Simulation summary

Calculations on the reaction Ti(NH)F3* → Ti(NH)F2* + F* on N/Ti-terminated TiN(100) with rev-vdW-DF2 yield a Ti-F bond length in the transition state (breaking bond) of 3.52 angstrom, a ν$_{imag}$ of the transition state (magnitude, slab frozen) of 119 cm⁻¹, a net QTAIM charge on the adsorbate in the transition state of -1.12 e and a ZPE correction to E$_{a}$,fwd of -0.03 eV.